LAK on r2SCAN geometries gives a Zn atom (bonded to 4 O; 3.05 Å from the defect) at an O vacancy holding one H (charge -1; as H on metal; the missing O was bonded to 2 In and 1 Zn; nearest metals In at 2.0 Å, In at 2.1 Å, Zn at 2.4 Å, Ga at 2.8 Å and Ga at 2.9 Å) in InGaZnO4 (amorphous) (remark: such values missed their lab check; a learned potential made the glass; metals trap two of the electrons, and in HSE06 such forms are almost never as stable as charge +1) a C_Q(⁶⁷Zn) of 20.5 MHz.
r²SCAN predicts that C on Si's site next to a vacancy of Si in alpha-quartz SiO2 [P3221] (charge 0, C1 symmetry, local vibrational mode: the 2nd highest of 5, in a phonon gap) (remark: its lab check passed, but had no case like this; may depend on the cell's size and k-points) has a harmonic frequency of 972 cm-1, a harmonic vibrational wavenumber after ¹²C → ¹³C isotopic substitution of the defect's C of 963 cm-1 and a harmonic vibrational frequency with ¹⁸O substituted for ¹⁶O at the defect O atom of 969 cm-1.